Simulation summary

compound, system, theory, remark, result
first intermediate in the aqueous cleavage of the Si-O bond of Si(CH=CH2)(OH)2-OSiH3 (a cluster model of a low-k film or a silane's monolayer) by H3PO4, "3 further explicit waters, etchant at 1 mol/L, associative path; at this point: adduct", B3LYP-D4/C-PCM, -, Si–O(leaving group) distance 1.712 angstrom
the second transition state in the aqueous cleavage of the Si-O bond of SiF3-OAs(OH)2 (a cluster model of arsenic-doped oxide) by H3PO4, "3 further explicit waters, etchant at 1 mol/L, associative path; at this point: Si-O forms", B3LYP-D4/C-PCM, -, Si–O(leaving group) distance 1.681 angstrom; magnitude of the imaginary vibrational frequency 63 cm-1; silicon–oxygen separation along the forming bond 2.693 angstrom; angle between the forming bond and the leaving-group bond 75 deg
second transition state in the aqueous cleavage of the Si-O bond of Si(OSiH3)2(SiH3)-OSiH3 (a cluster model of silicon's native oxide) by acid hydrolysis with H3O⁺, "3 further explicit waters, etchant at 1 mol/L, associative path; at this point: Si-O breaks and H transfer", B3LYP-D4/C-PCM, -, Si–O(leaving group) distance 2.210 angstrom; magnitude of the imaginary vibrational frequency 235 cm-1
fourth transition state in the aqueous cleavage of the Si-O bond of SiF3-OB(OH)3⁻ (a cluster model of borosilicate glass) by OH⁻, "3 further explicit waters, etchant at 1 mol/L, associative path; at this point: Si-O breaks", B3LYP-D4/C-PCM, continuum solvation is poor at so high a charge, Si–O(leaving group) distance 2.532 angstrom; magnitude of the imaginary vibrational frequency 92 cm-1
second transition state in the aqueous cleavage of the Si-O bond of Si(OSiH3)(OH)2-OSiH3 (a cluster model of SiO2) by HF with HCl, "3 further explicit waters, etchant at 1 mol/L, its parts already together, associative path; at this point: H transfer", B3LYP-D4/C-PCM, -, Si–O(leaving group) distance 1.803 angstrom; magnitude of the imaginary vibrational frequency 467 cm-1
third transition state of the Si-O bond rupture mechanism in the wet etching of SiO2 by aqueous H2F3⁻ (cluster model Si(OH)F2-OSiH3), "3 further explicit waters, etchant at 1 mol/L, associative path; at this point: Si-F forms and H transfer", B3LYP-D4/C-PCM, -, Si–O(leaving group) distance 1.647 angstrom; magnitude of the imaginary vibrational frequency 52 cm-1; silicon–fluorine separation along the forming bond 2.872 angstrom; angle between the forming bond and the leaving-group bond 179 deg
the first transition state in the aqueous cleavage of the Si-O bond of Si(OH)2F-OSi(OH)3 (a cluster model of SiO2) by water (helped by H3PO4), "3 further explicit waters, etchant at 1 mol/L, associative path; at this point: Si-O forms", B3LYP-D4/C-PCM, -, Si–O(leaving group) distance 1.624 angstrom; magnitude of the imaginary vibrational frequency 160 cm-1; silicon–oxygen separation along the forming bond 2.316 angstrom; angle between the forming bond and the leaving-group bond 81 deg
third transition state in the aqueous cleavage of the Si-O bond of Si(OH)F2-OSiH3 (a cluster model of SiO2) by H2O2 (keeping its O-O bond), "3 further explicit waters, etchant at 1 mol/L, associative path; at this point: Si-O breaks", B3LYP-D4/C-PCM, -, Si–O(leaving group) distance 2.240 angstrom; magnitude of the imaginary vibrational frequency 143 cm-1